P21/c monoclinic phase of HfO2 with La dopants at 12.5% of cation sites and charge-neutralizing O vacancies at 3.12% of sites, coherent with the (111) plane of the polar phase at +2% biaxial strain, in its own most stable orientation, one SQS supercell (Hf28La4O62); DFT-LDA (remark: not checked against measurements); shortest lattice parameter of the pseudocubic cell: 4.993 Å; median of the three pseudocubic lattice parameters: 5.118 Å; pseudocubic long-axis length: 5.302 Å
glassy SiO2, reaction Si-O + NH3 → Si-NH2 + H-O of one molecule with one Si-O bond, attack on the Si of an SiO4 unit at one 1.63 Å bond chosen for a low saddle point, leaving O shared by 2 Si with a bridging angle of 143°; r2SCAN on r2SCAN+rVV10 geometries (remark: the same calculation in r2SCAN+rVV10 missed its lab check on reaction energies; a learned potential made the glass); overall reaction energy from the free gas molecule and guest-free glass to the product (negative if downhill): -0.15 eV
Si–N bond-breaking step in wet etching of silicon nitride by aqueous F⁻ (Si(NH2)-NH at one corner of a Si4(NH)6 cage cluster, H at the others), 3 additional explicit water molecules, 1 M etchant, associative mechanism; LC-ωPBE-D3(BJ)/SMD//B3LYP-D4 (remark: this method missed its lab check; in ωB97M-V/SMD it lies below a neighboring minimum, so is no barrier from that side); G(TS3, Si-N breaking) − ΣG(isolated reactants) at 25 °C: 46.5 kJ/mol
bimolecular surface reaction of AlH3Cl and WOCl3 adsorbates to WHOCl3 and AlH2Cl adsorbates on the (110) face of tungsten; rev-vdW-DF2 (remark: this method puts whole depositions too far uphill); reaction energy with each species adsorbed separately: 0.50 eV